Within r2SCAN+rVV10, a coherent, periodic (111) multilayer of perovskite-phase SrTiO3 and CaZrO3 (2 and 2 cation planes in turn, stress-free, space group R3) (remark: not checked against measurements) is found to have an effective coordination number (ECoN) of Ca of 5.9, a max. Ca displacement from ideal site of 0.52 Å, an average Ti bond length of 1.951 Å, a shortest Ti bond length of 1.866 Å, an effective coordination number (ECoN) of Ti of 5.5 and a max. Ti displacement from ideal site of 0.17 Å.
Within r2SCAN+rVV10, BaZrO3 (perovskite, 8 f.u. cell, 1 Ca in place of Ba) (stress-free, space group Pm) (remark: not checked against measurements) is found to have an effective coordination number (ECoN) of Ca of 6.1, a max. Ca displacement from ideal site of 0.52 Å, an average Zr bond length of 2.099 Å, a shortest Zr bond length of 2.070 Å, an effective coordination number (ECoN) of Zr of 6 and a max. Zr displacement from ideal site of 0.06 Å.
tetragonal (P42/nmc) HfO2 with Ca on 6.25% of the cation sites and compensating vacancies on 3.12% of the O sites (clamped to the polar phase's (001) plane at -2% biaxial strain, in its own lowest orientation, one quasi-random Hf30Ca2O62 cell) was studied in r2SCAN+rVV10 (remark: the tetragonal cell is distorted, and is tetragonal only on average), where its Ca effective coordination number equals 7.1, its average bond length of Ca equals 2.371 Å, its Hf effective coordination number equals 6.7, its average bond length of Hf equals 2.118 Å, its O effective coordination number equals 3.4 and its average bond length of O equals 2.125 Å.
Within r2SCAN+rVV10, t-phase ZrO2 (P42/nmc) with 3.12% Ca (cation-site basis) and 1.56% compensating O vacancies (O-site basis) (lattice-matched to the polar phase's (001) plane under 0% biaxial strain, own minimum-energy orientation, cation disorder from a single Zr31CaO63 SQS) is found to have a Ca effective coordination number of 6.6, an average bond length of Ca of 2.325 Å, a Zr effective coordination number of 6.4, an average bond length of Zr of 2.147 Å, an O effective coordination number of 3.2 and an average bond length of O of 2.150 Å.
a rocksalt MgO/CaO (001) superlattice (P4/nmm phase, 2/2 cation-layer periodicity, no external stress) was studied in r2SCAN+rVV10 (remark: not checked against measurements), where its effective coordination number (ECoN) of Ca equals 5.8, its max. Ca displacement from ideal site equals 0.10 Å and its max. O displacement from ideal site equals 0.16 Å.
HfO2 (polar orthorhombic Pca2₁) doped with Ca on 3.12% of the cation sublattice and charge-balanced by vacancies on 1.56% of O sites (fully relaxed Hf31CaO63 supercell, one special quasi-random structure) was studied in r2SCAN+rVV10, where its Ca effective coordination number equals 5.9, its average bond length of Ca equals 2.293 Å, its Hf effective coordination number equals 6.7, its average bond length of Hf equals 2.128 Å, its O effective coordination number equals 3.4 and its average bond length of O equals 2.130 Å.
Within r2SCAN+rVV10, SrTiO3 (perovskite, 8 f.u. cell, 4 Ca in place of Sr) (one quasi-random cell, (110) film at -2% biaxial strain, space group Pm) (remark: not checked against measurements; for one orientation of the dopants) is found to have an effective coordination number (ECoN) of Ca of 8.1, a max. Ca displacement from ideal site of 0.43 Å, an average Ti bond length of 1.928 Å, a shortest Ti bond length of 1.829 Å, an effective coordination number (ECoN) of Ti of 5.7 and a max. Ti displacement from ideal site of 0.17 Å.
tetragonal (P42/nmc) HfO2 with Ca on 3.12% of the cation sites and compensating vacancies on 1.56% of the O sites (clamped to the polar phase's (111) plane at -1% biaxial strain, in its own lowest orientation, one quasi-random Hf31CaO63 cell) was studied in r2SCAN+rVV10 (remark: the tetragonal cell is distorted, and is tetragonal only on average), where its Ca effective coordination number equals 6.1, its average bond length of Ca equals 2.344 Å, its Hf effective coordination number equals 6.7, its average bond length of Hf equals 2.133 Å, its O effective coordination number equals 3.4 and its average bond length of O equals 2.136 Å.
tetragonal (P42/nmc) HfO2 with Ca on 6.25% of the cation sites and compensating vacancies on 3.12% of the O sites (stress-free, one quasi-random Hf30Ca2O62 cell) was studied in r2SCAN+rVV10 (remark: the tetragonal cell is distorted, and is tetragonal only on average), where its Ca effective coordination number equals 6.6, its average bond length of Ca equals 2.361 Å, its Hf effective coordination number equals 6.7, its average bond length of Hf equals 2.132 Å, its O effective coordination number equals 3.4 and its average bond length of O equals 2.140 Å.
Hf0.5Zr0.5O2 (polar orthorhombic, No. 29) doped with Ca and Nb on 6.25% and 12.5% of the cation sites respectively (fully relaxed Hf13Zr13Nb4Ca2O64 supercell, one special quasi-random structure) was studied in r2SCAN+rVV10, where its Ca effective coordination number equals 6.7, its average bond length of Ca equals 2.290 Å, its O effective coordination number equals 3.3 and its average bond length of O equals 2.123 Å.
Within r2SCAN+rVV10, rutile TiO2 with 1 Ca for Ti and 1 O vacancy in 12 formula units (lowest arrangement found, stress-free, space group Pm) (remark: not checked against measurements; the rutile cell is partly reconstructed; the rutile cell can't hold a distortion that may lower it) is found to have an effective coordination number (ECoN) of Ca of 4.7, a max. Ca displacement from ideal site of 0.84 Å and a max. O displacement from ideal site of 0.29 Å.
Within r2SCAN+rVV10, Hf0.5Zr0.5O2 (polar orthorhombic Pca2₁) doped with Ca on 3.12% of the cation sublattice and charge-balanced by vacancies on 1.56% of O sites (lattice-matched to the polar phase's (111) plane under -3% biaxial strain, own minimum-energy orientation, cation disorder from a single Zr16Hf15CaO63 SQS) is found to have a Ca effective coordination number of 6.1, an average bond length of Ca of 2.279 Å, a Hf effective coordination number of 6.6, an average bond length of Hf of 2.107 Å, a Zr effective coordination number of 6.7 and an average bond length of Zr of 2.122 Å.
Within r2SCAN+rVV10, a coherent, periodic (111) multilayer of perovskite-phase SrTiO3 and CaTiO3 (m = 3 and n = 1 cation layers, stress σ = 0, P1) (remark: not checked against measurements) is found to have an effective coordination number (ECoN) of Ca of 8.8, a max. Ca displacement from ideal site of 0.16 Å, an average Ti bond length of 1.946 Å, a shortest Ti bond length of 1.893 Å, an effective coordination number (ECoN) of Ti of 5.9 and a max. Ti displacement from ideal site of 0.12 Å.
Within r2SCAN+rVV10, TiO2:Ca,F (rutile, 1 Ca_Ti + 2 F_O in 16 f.u.) (most stable arrangement identified, P1 cell fully relaxed at 0 GPa) (remark: not checked against measurements; the rutile cell can't hold a distortion that may lower it) is found to have an effective coordination number (ECoN) of Ca of 6, a max. Ca displacement from ideal site of 0.03 Å, a max. O displacement from ideal site of 0.27 Å and a max. F displacement from ideal site of 0.24 Å.
Within r2SCAN+rVV10, a coherent, periodic (110) multilayer of perovskite-phase SrTiO3 and CaHfO3 (1 and 1 cation planes in turn, stress-free, space group Ccc2) (remark: not checked against measurements) is found to have an effective coordination number (ECoN) of Ca of 6.2, a max. Ca displacement from ideal site of 0.55 Å, an average Hf bond length of 2.068 Å, a shortest Hf bond length of 2.032 Å, an effective coordination number (ECoN) of Hf of 6 and a max. Hf displacement from ideal site of 0.10 Å.
Within r2SCAN+rVV10, t-phase HfO2 (P42/nmc) with 9.38% Ca (cation-site basis) and 4.69% compensating O vacancies (O-site basis) (fully relaxed Hf29Ca3O61 supercell, one special quasi-random structure) (remark: the tetragonal cell is distorted, and is tetragonal only on average; nearer to cubic than to tetragonal) is found to have a Ca effective coordination number of 6.6, an average bond length of Ca of 2.364 Å, a Hf effective coordination number of 6.7, an average bond length of Hf of 2.133 Å, an O effective coordination number of 3.5 and an average bond length of O of 2.143 Å.
Within r2SCAN+rVV10, t-phase ZrO2 (space group P42/nmc) with 6.25 cation% Ca and 6.25 cation% W (fully relaxed Zr28Ca2W2O64 supercell, one special quasi-random structure) is found to have a Ca effective coordination number of 7.6, an average bond length of Ca of 2.358 Å, a Zr effective coordination number of 6.5, an average bond length of Zr of 2.146 Å, a W effective coordination number of 4.8 and an average bond length of W of 1.867 Å.
Ca:Hf0.5Zr0.5O2 in the antipolar Pbca phase, 9.38 cation% Ca, with compensating V_O on 4.69% of O sites (fully relaxed Zr15Hf14Ca3O61 supercell, one special quasi-random structure) was studied in r2SCAN+rVV10, where its Ca effective coordination number equals 6.4, its average bond length of Ca equals 2.338 Å, its Hf effective coordination number equals 6.5, its average bond length of Hf equals 2.120 Å, its Zr effective coordination number equals 6.5 and its average bond length of Zr equals 2.142 Å.
calcium-doped TiO2 anatase (1 Ca in place of titanium and 1 vacant oxygen site in 8 formula units) (most stable configuration found, cell and ions fully relaxed, Cm symmetry) was studied in r2SCAN+rVV10 (remark: not checked against measurements; the anatase cell is probably only metastable), where its effective coordination number (ECoN) of Ca equals 5.2, its max. Ca displacement from ideal site equals 0.08 Å and its max. O displacement from ideal site equals 0.69 Å.
Within r2SCAN+rVV10, Hf0.5Zr0.5O2 (polar orthorhombic Pca2₁) doped with Ca on 6.25% of the cation sublattice and charge-balanced by vacancies on 3.12% of O sites (film orientation (111), 0% biaxial strain, Hf15Zr15Ca2O62 simulation cell, one quasi-random structure) is found to have a Ca effective coordination number of 5.9, an average bond length of Ca of 2.309 Å, a Hf effective coordination number of 6.6, an average bond length of Hf of 2.125 Å, a Zr effective coordination number of 6.5 and an average bond length of Zr of 2.139 Å.
Ca-substituted rutile TiO2 with interstitial hydrogen (16-f.u. supercell, 1 Ca_Ti, 2 H_i) (most stable arrangement identified, P1 cell fully relaxed at 0 GPa) was studied in r2SCAN+rVV10 (remark: not checked against measurements; the rutile cell can't hold a distortion that may lower it), where its effective coordination number (ECoN) of Ca equals 6, its max. Ca displacement from ideal site equals 0.10 Å, its max. O displacement from ideal site equals 0.36 Å, its average H bond length equals 0.980 Å, its shortest H bond length equals 0.979 Å and its effective coordination number (ECoN) of H equals 1.
t-phase Hf0.5Zr0.5O2 (P42/nmc) with 3.12% Ca (cation-site basis) and 1.56% compensating O vacancies (O-site basis) (fully relaxed Zr16Hf15CaO63 supercell, one special quasi-random structure) was studied in r2SCAN+rVV10, where its Ca effective coordination number equals 6.7, its average bond length of Ca equals 2.320 Å, its Hf effective coordination number equals 6.5, its average bond length of Hf equals 2.134 Å, its Zr effective coordination number equals 6.7 and its average bond length of Zr equals 2.157 Å.
Within r2SCAN+rVV10, a rocksalt MgO/CaO (001) superlattice (P4/mmm phase, 3/1 cation-layer periodicity, no external stress) (remark: not checked against measurements) is found to have an effective coordination number (ECoN) of Ca of 5.9, a max. Ca displacement from ideal site of 0.00 Å and a max. O displacement from ideal site of 0.14 Å.